Task: estimate the r2SCAN+rVV10 result for a shorted metal-ferroelectric-metal structure of Pca2_1 HfO2(001) with W(110) as top and bottom electrodes (6 cation planes thick, bcc W strained to fit the film, abrupt single-domain model, polarization counted from cubic fluorite, at the interface that the polarization points toward) (remark: not checked against measurements).
Answer: areal density of contacts from the film's O to the electrode's W 8.9 per nm², shortest length of contacts from the film's O to the electrode's W 2.02 Å, mean length of contacts from the film's O to the electrode's W 2.11 Å, areal density of contacts from the film's Hf to the electrode's W 30.6 per nm², shortest length of contacts from the film's Hf to the electrode's W 2.81 Å and mean length of contacts from the film's Hf to the electrode's W 3.27 Å

Q: What does LAK on r2SCAN geometries give for an O atom (bonded to 3 Ga; 2.36 Å from the defect) at an O vacancy holding two H (charge 0; as two H on metals; the missing O was bonded to 3 Ga; nearest metals Ga at 1.8 Å, Ga at 1.8 Å, Ga at 2.5 Å, Ga at 3.1 Å and Ga at 3.5 Å) in amorphous Ga2O3 (a-Ga2O3) (remark: such values missed their lab check; a learned potential made the glass)?
A: The quadrupole coupling C_Q of ¹⁷O is 6.12 MHz.

Task: estimate the rev-vdW-DF2//r2SCAN+rVV10 result for NH2/NH-bearing a-Si3N4 in a rearranged geometry after 1.7 NH2 → F substitutions per nm² (1.16 nm² cell) (remark: one patch of a glass that a learned potential made).
Answer: shift of the vacuum level from the unmodified surface (against the potential deep in the slab) 0.40 eV

Task: estimate the r2SCAN+rVV10 result for F-containing a-SiO2 with 0.7 HF/nm² adsorbed (rearranged structure) (1.45 nm² cell) (remark: a rebuilt layer, which a real surface needn't reach; from a provisional projection; one patch of a glass that a learned potential made).
Answer: mean F-Si ICOHP (added F bonded to 1 Si) -9.19 eV and mean F-Si bond order ICOBI (added F bonded to 1 Si) 0.69

Q: What does LAK on r2SCAN geometries give for an O atom (bonded to 1 In, 2 Ga and 1 Zn at 1.90 to 2.50 Å) in amorphous InGaZnO_x (In/Ga/Zn molar ratio 2/3/1) (defect-free, quenched sample 1) (remark: such values missed their lab check; a learned potential made the glass)?
A: The quadrupole coupling C_Q of ¹⁷O is 3.23 MHz.

Task: estimate the B3LYP-D4/C-PCM with no outer waters result for aqueous [CoCl2(OH)(H2O)3] (octahedral, singlet) (remark: a closed shell was kept, though an open one is lower).
Answer: highest harmonic wavenumber 3796 cm-1

Task: estimate the r2SCAN-D4/SMD//B3LYP-D4 result for the aqueous cleavage of the Si-H bond of Si(SiH3)3-H (a cluster model of silicon) by HF with HCl (3 further explicit waters, etchant at 1 mol/L, its parts already together, direct path with no adduct) (remark: this method missed its lab check).
Answer: Gibbs energy barrier at 25 °C (largest rise from the reactants or any minimum reached first) 101.4 kJ/mol and log10 of the Eyring rate per bond in s⁻¹ (25 °C, 1 mol/L of preassociated etchant) -5.0

Task: estimate the rev-vdW-DF2 result for Mn adatom on free-standing O-doped 1H-TaS2 monolayer (one upper-face S replaced by O) (where it lands from below) (remark: the same calculation in r2SCAN+rVV10 missed its lab check).
Answer: height above the sheet's mid-plane -2.20 Å